Calculated properties

Q: What does ωB97X-D3(BJ) give for gas-phase ligand exchange between PtH2F4 and AlH3 to form PtH3F3 and AlH2F (remark: a species has a lower, rearranged form)?
A: The new Pt–H bond length in the first product is 1.55 Å, the first-product Mayer bond order for the newly created Pt–H bond is 0.85 and the Hirshfeld partial charge on the Pt atom of the first product is 0.66 e.

Task: estimate the r2SCAN meta-GGA result for an O atom (bonded to 2 In and 1 Ga; 3.31 Å from the defect) at an O vacancy holding one H (charge -1; as H on metal; the missing O was bonded to 4 In; nearest metals In at 2.0 Å, In at 2.0 Å, In at 2.5 Å, In at 2.5 Å and Zn at 3.4 Å) in amorphous In-Ga-Zn-O (In:Ga:Zn = 10:1:1) (remark: not checked against measurements; a learned potential made the glass; it may ionize in a larger cell; metals trap two of the electrons, and in HSE06 such forms are almost never as stable as charge +1; without the cell's charged background, about 0.2 eV higher per unit of positive charge; with the core hole its sign may differ).
Answer: O 1s XPS binding energy shift (initial-state approximation) referenced to the mean of all O sites in the defect-free film 0.23 eV and ΔE_B(O 1s, initial state) with respect to the same site in the defect-free cell 0.12 eV

Task: estimate the rev-vdW-DF2 result for the band of the symmetric Hf-O stretch of OH bonded to two Hf (mixed with the bend of OH bonded to two Hf; one mode per cell) at the reacting site after the step OH* + MeSO3H → O3SMe* + H2O on HfO2(-111) (monoclinic, hydroxylated, terminal OH 2.3/nm², bridging OH 2.3/nm²) (cell area 1.3 nm²) (remark: such values missed their lab check in r2SCAN+rVV10; the product may have lower forms; less sure, as it couples to atoms that were held).
Answer: vibrational frequency in the harmonic approximation 437 cm⁻¹

Task: estimate the ωB97M-V//r²SCAN+rVV10 result for InMe3 adsorbed on bare diamond(100), with symmetric dimers (2×1) (coverage 0.99 per nm², reacted: split into InCH3 (on C) and 2 × CH3 (on C), 2 In-C bonds opened) (remark: the same calculation in r2SCAN+rVV10 missed its lab check).
Answer: energy of reactive adsorption from the gas phase, negative for exothermic adsorption -6.15 eV

Task: estimate the HSE06-D3(BJ)//r²SCAN+rVV10 result for the reaction O-H* + O-B(OH)2* → (O)2B(OH)* + H2O (condensation; following O-H* + BCl3 → O-BCl2* + HCl and then O-BCl2* + H2O → O-BCl(OH)* + HCl and then O-BCl(OH)* + H2O → O-B(OH)2* + HCl; the grafted B is bonded to one O of the surface) on α-Al2O3(0001) bearing 15.3 bridging OH per nm² (hydroxylated) (1.37 nm² supercell).
Answer: calculated HOMO–LUMO gap of the thin slab before reaction (including surface states) 5.80 eV, highest occupied level of the slab relative to the vacuum level before the reaction -6.55 eV, lowest unoccupied eigenvalue of the slab prior to the step (E_vac = 0) -0.75 eV, calculated E_gap (thin slab, incl. surface states, TS) 5.98 eV, calculated electronic gap of the thin slab model with its surface states following the reaction and release of any volatile product 5.97 eV and E_HOMO (slab, vs. vacuum, after reaction, any gas product removed) -6.79 eV

Q: What does B3LYP-D4/C-PCM give for H3PO4-induced splitting of Si(OH)2F-OSi(OH)3 (SiO2 model cluster) at its Si–O bond under aqueous conditions (2 additional explicit H₂O, etchant at 1 mol L⁻¹, associative reaction path) (remark: this method missed its lab check)?
A: The free energy difference at 25 °C between the two points that fix the ωB97M-V barrier (upper minus lower) is 59.5 kJ mol⁻¹.

Task: estimate the HSE06 hybrid DFT result for the N-P pair (N(O)–P(Si)) in zircon-type HfSiO4 (global-minimum configuration found for each charge state) (remark: not checked against measurements).
Answer: lowest eigenvalue of the elastic dipole tensor in charge state -2, with the Fermi level at the VBM (positive for lattice expansion) 9.0 eV, median eigenvalue of P_ij for q = -2 and E_F = E_v (positive = lattice expansion) 9.5 eV and maximum eigenvalue of the elastic dipole tensor P_ij for q = -2 and E_F = E_VBM (positive = expansive) 22.6 eV

Q: What does ωB97X-D3(BJ) give for the gas-phase oxidative addition Ir(hfac)(CO)2 + SiH4 → IrH(SiH3)(hfac)(CO)2 (hfac: hexafluoroacetylacetonate)?
A: The singlet TS entropy relative to isolated reactants (T = 298 K, p = 1 bar) is -138.5 J/(mol K) and the vibrational zero-point component of Δ‡H on the singlet PES referenced to the separated reactants is 3.6 kJ mol⁻¹.